triclinic Ag3CuZnBeSi2Se7S [P1, no. 1], donors: 10, acceptors: 10, bias: 0.3 by Kwant, on bands from HSE06 with spin-orbit coupling => J_tunnel at 0.3 V reverse bias 3.1 log₁₀ of A/cm², zero-bias tunnelling resistance-area product R0A -2.9 log₁₀ of Ω cm², forward peak current density of the tunnel junction 1.4 log₁₀ of A/cm²